Computed values

Within RPBE, the (103) surface of ErPd2Si2 [I4/mmm] is found to have a dissociation barrier of adsorbed N2 (RPBE) of 1.07 eV, an activation barrier Ea for dissociating gaseous N2 on the surface, calculated with the RPBE functional of 0.82 eV, an E_ads(dissociated N2, adjacent fragments, RPBE) of -0.31 eV, a RPBE energy of the N2 dissociation transition state relative to the gas-phase molecule and clean surface of 0.82 eV and a RPBE molecular adsorption energy of N2 of -0.25 eV.

Within RPBE, a (10-10)-oriented surface of HoRu3B2 [P6/mmm] is found to have a dissociation barrier of adsorbed N2 (RPBE) of 1.33 eV, an activation barrier Ea for dissociating gaseous N2 on the surface, calculated with the RPBE functional of 0.18 eV, an E_ads(dissociated N2, adjacent fragments, RPBE) of -0.92 eV, a RPBE energy of the N2 dissociation transition state relative to the gas-phase molecule and clean surface of 0.18 eV and a RPBE molecular adsorption energy of N2 of -1.15 eV.

Within RPBE, a (100)-oriented surface of La2Rh2Al [C2/c] is found to have a dissociation barrier of adsorbed N2 (RPBE) of 0.29 eV, a RPBE molecular adsorption energy of N2 of -0.60 eV and an E_ads(dissociated N2, adjacent fragments, RPBE) of -1.66 eV.

The (001) surface of La2PdAu [Pmma] was studied in RPBE, where its dissociation barrier of adsorbed N2 (RPBE) equals 0.85 eV, its activation barrier Ea for dissociating gaseous N2 on the surface, calculated with the RPBE functional equals 0.60 eV, its E_ads(dissociated N2, adjacent fragments, RPBE) equals -0.85 eV, its RPBE energy of the N2 dissociation transition state relative to the gas-phase molecule and clean surface equals 0.60 eV and its RPBE molecular adsorption energy of N2 equals -0.24 eV.